First-principles data

cubic MgZn3Se4 (space group P-43m), Na_{Mg} defect / r2SCAN, against HSE06's band edges / defect's acceptor level, above the valence-band top 0.57 eV / defect's deepest level, from the nearer band edge 0.57 eV
Mn3Al5 (space group I4/mmm) / r2SCAN meta-GGA / spin polarisation of the current, negative for the minority spin -26 % / lowest plasma frequency of any direction 3.42 eV / highest plasma frequency of any direction 3.52 eV / resistivity times mean free path 20.4 10⁻¹⁶ Ω m² / resistivity times mean free path, along the best axis 20.1 10⁻¹⁶ Ω m² / resistivity times mean free path, along the worst axis 21.0 10⁻¹⁶ Ω m²
hexagonal YGaO3 (space group P63cm) / G0W0 with the Bethe-Salpeter equation (from r2SCAN) / calculated optical gap by G0W0 and the Bethe-Salpeter equation 5.03 eV / energy of the lowest direct exciton by G0W0 and the Bethe-Salpeter equation 5.03 eV / calculated binding energy of the exciton that the optical gap counts 0.34 eV
tetragonal Mn5Ga2Ge (space group I4/mmm) / r2SCAN meta-GGA / density 7.20 g/cm³ / energy above competing phases 17 meV/atom / cohesive energy 3.39 eV/atom / states at Fermi level 0.52 per eV per atom
orthorhombic CuMg2GaSe4 (space group Pmn21) / r2SCAN+rVV10 / volume 24 Å³ per atom
rhombohedral CuGeAsS (space group R3m), neutral Vac_{S} defect / r2SCAN meta-GGA / change of the net moment by a vacancy 0.00 μB
hexagonal Ta4Al3 (space group P6/mmm) / r2SCAN meta-GGA / net moment 0.0 μB per atom
defect chalcopyrite ZnGa2Se4 / G0W0 with spin-orbit coupling / calculated band gap 2.8 eV [measured: band gap 2.2 eV (defect chalcopyrite, 298 K, approximate)]
orthorhombic Al2Mo3O12 / r2SCAN meta-GGA / electron self-trapping energy 0.87 eV / depth of the self-trapped electron's level 2.07 eV / self-trapping energy of an electron on a metal or metalloid 0.87 eV
orthorhombic HgZn3Te4 (space group Pmn21) / G0W0 with the Wannier-Mott model (from r2SCAN) (remark: with the binding by the Wannier-Mott model) / calculated optical gap by G0W0 and the Bethe-Salpeter equation 1.80 eV / energy of the lowest direct exciton by G0W0 and the Bethe-Salpeter equation 1.80 eV
tetragonal AgIn3P2Te2 (space group P-4m2) / r2SCAN+rVV10 / density 5.47 g/cm³ / energy above competing phases 25 meV/atom / cohesive energy 3.22 eV/atom
orthorhombic V5Si (space group Cmmm) / DFT (PBEsol) / energy of formation -0.3 eV per atom
tetragonal In3GaBi4 (space group I-42m) / r2SCAN+rVV10 / bulk modulus 40 GPa
CrB-type ScSi(010) / RPBE / adsorption energy of H by RPBE -0.23 eV / adsorption energy of NH2 by RPBE -0.96 eV / adsorption energy of H less that of NH2 by RPBE 0.74 eV
tetragonal AgZn2AlTe4 (space group I-42m) / G0W0 with spin-orbit coupling / calculated band gap 2.1 eV
monoclinic MgTeO4 (space group P21/c) / HSE06 hybrid DFT / calculated least direct gap 3.30 eV / calculated band gap with spin-orbit coupling 3.31 eV
triclinic Co3Ni9P4 (space group P1) / r2SCAN meta-GGA / volume 11 Å³ per atom
trigonal LiGdCu2Sb2 (space group P3m1) / r2SCAN meta-GGA / bulk modulus 71 GPa
tetragonal LiAgIn2Te4 (space group I-4) / HSE06+D3 / energy of formation -0.5 eV per atom
orthorhombic SrCaSn2(001) (space group Pmma) / RPBE / adsorption energy of H by RPBE 0.101 eV / adsorption energy of CO by RPBE -0.51 eV / adsorption energy of H less that of CO by RPBE 0.61 eV
tetragonal Ti3Ge2(211) (space group P4/mbm) / BEEF-vdW, on RPBE's structures / adsorption energy of H by BEEF-vdW -1.14 eV
chalcopyrite CdGeP2 (space group I-42d) / the study of doping limits (r2SCAN, against HSE06's band edges) / n-type doping limit below the conduction-band bottom 0.01 eV / p-type doping limit above the valence-band top -0.07 eV / higher doping limit 0.01 eV
monoclinic Pt5Ge2(100) (space group C2/c) / RPBE / adsorption energy of C by RPBE 3.50 eV
tetragonal MgPd6Sn (space group P4/mmm) / r2SCAN+rVV10 / net moment 0.0 μB per atom
SrZrSi2O7 (space group P21/c) / r2SCAN meta-GGA / calculated band gap 5.5 eV
Ba3CaGe2 (space group P21/m) / r2SCAN+rVV10 / net moment 0.0 μB per atom
cubic Y2O3 (space group Ia-3) / the study of doping limits (r2SCAN, against HSE06's band edges) / p-type doping limit above the valence-band top 0.64 eV / n-type doping limit below the conduction-band bottom 0.02 eV / lower doping limit 0.02 eV
orthorhombic MnAl2Ge(010) (space group Cmcm) / r2SCAN meta-GGA / work function 4.1 eV
Sr3WO6 (space group R-3) / r2SCAN+rVV10 / volume 16 Å³ per atom
tetragonal LaScSb (space group I4/mmm) / DFT (PBEsol) (remark: the magnetic order is undecided) / largest atomic moment 0.25 μB / magnetisation 0.06 T / size of the spin polarisation at Fermi level 17 % / lead of parallel spins over the best other order 0.0 meV per magnetic atom
orthorhombic Pb8ThTi7O32 (space group Fmm2) / HSE06 hybrid DFT / energy of formation -1.9 eV per atom
tetragonal V4Ga2N (space group I41/amd), neutral Va_{N} defect / r2SCAN meta-GGA / change of the net moment by a vacancy -3.75 μB